DFT results

A bismuth dopant on a tin site in ordered Sn$_{0.2}$Si$_{0.8}$C (No. 156) (1 in every 4 substituted) was studied in PBE (remark: doubtful: it includes the strain energy of another functional's geometry), where its ΔE$_{sub}$ equals 2.9 eV. A neutral missing copper atom (2-fold site) in paramelaconite (Cu$_4$O$_3$) (supercell of 28 atoms) was studied in r²SCAN (remark: doubtful), where its cell spin magnetic moment equals 6.134 μ_B. An antimony dopant on a silicon site (next to 4 C) in Si$_2$CGe (No. 160) (1 in every 16 substituted) was studied in LDA, where its mean density of states in a window of roughly ±0.4 eV centred on E$_F$ equals 0.168 states/eV per atom. Within PBE, the (010) surface of Fe3Co2Ni (Cmmm) (11.7 Å film) is found to have a magnetic moment per atom of 2.1 μB/atom. A boron substitutional in a sheet of C (in-plane ε$_{xx}$ = ε$_{yy}$ = +3.2%, 1/32 substitution) was studied in HSE03, where its calculated energy separation between the highest filled and lowest empty states equals 0.000 eV, its cell spin magnetic moment equals 1 μ_B and its maximum atom-resolved spin moment equals 0.123 μ_B. Within PBE+D3, the ordered Ga$_{0.5}$Al$_{0.5}$Bi(11$\bar{2}$0) surface (No. 156) (11.2 Å thick film) is found to have a VBM depth below vacuum of 4.3 eV. A freestanding sheet of WS$_2$ was studied in HSEsol, where its VBM depth below vacuum equals 6.1 eV. HgTe (F-43m) was studied in PET-OMat-S (machine-learned potential), where its B$_0$ equals 36 GPa. Experiment gives it a bulk modulus of 43 GPa (zincblende). A platinum dopant on a cobalt site in Fe$_2$CoNi (No. 47) (25% Pt substitution) was studied in PBE, where its cell length a equals 2.553 Å, its cell length b equals 3.573 Å, its lattice parameter c equals 5.125 Å, its avg. dopant–NN distance (12 neighbors) equals 2.586 Å and its per-atom volume change ΔV/V$_0$ equals 3.207 %. Within PBE, a neutral missing gallium atom (6-fold site) in Ga$_2$SiO$_5$ (No. 62) (32-atom cell, chemical potentials of the pure elements) is found to have a defect formation enthalpy ΔH$_f$ of 9.8 eV. Within HSE06, a freestanding sheet of ordered In$_{0.5}$Ga$_{0.5}$Se$_{0.5}$Te$_{0.5}$ (No. 160) (2 ML) (remark: doubtful) is found to have a VBM depth below vacuum of 5.2 eV. the In$_3$NAs$_2$(11$\bar{2}$0) surface (No. 156) (8.1 Å thick film) was studied in PBEsol, where its calculated direct band gap equals 0.573 eV.